Calculated properties

Q: What does DFT (LDA) give for Ba2TiFeO6 (space group Fm-3m, no. 225)?
A: The average DOS within approximately ±0.2 eV of the Fermi level is 0.298 states/eV per atom, the spin polarization P close to the Fermi level is 14.79 % and the highest spin magnetic moment among all atomic sites is 2.781 Bohr magnetons.

Q: What does DFT-PBEsol give for CaLaCeZn (space group I4/mmm)?
A: The mean atomic volume is 30.2 Å^3/atom.

Q: What does DFT-PBEsol give for SrCaSc4O8 (space group F-43m, no. 216)?
A: The electron band mass is 0.85 m_0.

Task: estimate the WC result for Zr2MoAu (space group P4/mmm, no. 123).
Answer: mean atomic volume 18.7 Å^3/atom

Task: estimate the SevenNet-l3i5 (machine-learned potential) result for Ta2NiPdAl2 (space group C2/m, no. 12).
Answer: bulk modulus B_0 182 GPa

Q: What does PET-MAD-S 1.6 (machine-learned potential) give for InGaAl3N5 (space group R3m, no. 160) (remark: without LO-TO splitting)?
A: The ω_max(Γ) is 830 cm⁻¹.

Task: estimate the TM result for Cd2Al2Se5 (space group P-3m1) (remark: doubtful: it includes the strain energy of another functional's geometry).
Answer: formation enthalpy -0.65 eV per atom

Q: What does LAK give for Th2NPO (space group P3m1, no. 156) (remark: doubtful: it includes the strain energy of another functional's geometry)?
A: The formation enthalpy is -2.65 eV per atom.